Calculated properties

- F on O's site in amorphous In2O3, at an O site originally bonded to In at 2.09 Å, In at 2.10 Å, In at 2.17 Å: HISS (remark: a learned potential made the glass; not checked against measurements; one site in one model) Fermi level, counted upwards from the conduction band minimum, at which the ion takes two electrons and parts into a neutral O vacancy and a distant ion (charge +1) 1.03 eV
- F on O's site in amorphous InGaZnO4, at an O site originally bonded to In at 2.05 Å, In at 2.06 Å, In at 2.12 Å: r2SCAN (remark: a learned potential made the glass; not checked against measurements; one site in one model) Fermi level, counted upwards from the conduction band minimum, at which the ion takes two electrons and parts into a neutral O vacancy and a distant ion (charge +1) 0.58 eV
- fluorine substituting for oxygen in amorphous gallium zinc oxide with Ga:Zn = 5:1, mean over sites: HSE06 (relaxed in HSE06) (remark: a learned potential made the glass; not checked against measurements) Fermi level, counted upwards from the conduction band minimum, at which the ion takes two electrons and parts into a neutral O vacancy and a distant ion (charge +1) -0.11 eV